First-principles data

Calculations on MgCu2Ag (Pmmn) with r2SCAN yield a formation energy from the elements of 0.0 eV/atom. With r2SCAN+rVV10, we obtain for NH4PO2F2 (Pnma) a formation energy from the elements of -1.6 eV/atom. Calculations on ordered Ga0.5Al0.5 (P-1) with r2SCAN yield a formation energy from the elements of 0.1 eV/atom. Calculations on Pt2CaBa2 (Immm) with r2SCAN yield a formation energy from the elements of -0.7 eV/atom. Calculations on Tl2AgPaS4 (P2/m) with r2SCAN+rVV10 yield a formation energy from the elements of -1.0 eV/atom. With r2SCAN, we obtain for Co7V (Fm-3m) a formation energy from the elements of 0.0 eV/atom. Calculations on Pd8Al2Sb (C2/m) with r2SCAN yield a formation energy from the elements of -0.6 eV/atom. Calculations on Al7Ir5Y6 (P6_3/mcm) with r2SCAN yield a formation energy from the elements of -1.0 eV/atom. With r2SCAN+rVV10, we obtain for Y5AlBi2 (Pbam) a formation energy from the elements of -0.7 eV/atom. With r2SCAN, we obtain for GaPd2Pr (Pnma) a formation energy from the elements of -0.9 eV/atom. With r2SCAN, we obtain for SrAgAu4 (F-43m) a formation energy from the elements of -0.4 eV/atom. Calculations on KAgCmTe3 (Cmcm) with r2SCAN+rVV10 yield a formation energy from the elements of -1.0 eV/atom. With r2SCAN, we obtain for VScN2 (P6_3/mmc) a formation energy from the elements of -1.7 eV/atom. With r2SCAN+rVV10, we obtain for SnHfF6 (P2/c) a formation energy from the elements of -3.5 eV/atom. With r2SCAN, we obtain for Mg3LaSi2 (C2/m) a formation energy from the elements of -0.4 eV/atom. With r2SCAN, we obtain for Cu3Pt4Mn (I4/mmm) a formation energy from the elements of -0.3 eV/atom. Calculations on CdAgK2Br5 (Cmc2_1) with r2SCAN+rVV10 yield a formation energy from the elements of -1.3 eV/atom. With r2SCAN, we obtain for La10Ga3Ge3 (P-62m) a formation energy from the elements of -0.7 eV/atom. With r2SCAN+U, we obtain for AgPu(PO4)2 (P-1) a formation energy from the elements of -2.4 eV/atom. Calculations on ordered ZrNiCuGa0.5Al0.5 (P-4m2) with r2SCAN yield a formation energy from the elements of -0.5 eV/atom. With r2SCAN, we obtain for Sb2P5O16 (Pc) a formation energy from the elements of -2.0 eV/atom. Calculations on CuCsPS3 (P2_1/c) with r2SCAN+rVV10 yield a formation energy from the elements of -0.8 eV/atom. Calculations on ZnCu3Ca2P4 (P-4m2) with r2SCAN yield a formation energy from the elements of -0.6 eV/atom. With r2SCAN, we obtain for Zn2Pd2Sc (R-3m) a formation energy from the elements of -0.6 eV/atom. With r2SCAN+rVV10, we obtain for In2Cs8O7 (P2_1/c) a formation energy from the elements of -1.5 eV/atom. Calculations on Ti2C (Pbcn) with r2SCAN yield a formation energy from the elements of -0.7 eV/atom. Calculations on Mg4Au3 (R-3m) with r2SCAN yield a formation energy from the elements of -0.6 eV/atom. Calculations on C16H14O2S (P-1) with r2SCAN+rVV10 yield a formation energy from the elements of -0.1 eV/atom. Calculations on RbPt2Te3 (R-3m) with r2SCAN+rVV10 yield a formation energy from the elements of -0.7 eV/atom. Calculations on Na3MnCr2Te6 (C2/m) with r2SCAN+rVV10 yield a formation energy from the elements of -0.7 eV/atom. Calculations on SrRbPSe4 (P2_1/m) with r2SCAN+rVV10 yield a formation energy from the elements of -1.2 eV/atom. With r2SCAN+U+rVV10, we obtain for FeIBr (P-1) a formation energy from the elements of -0.6 eV/atom.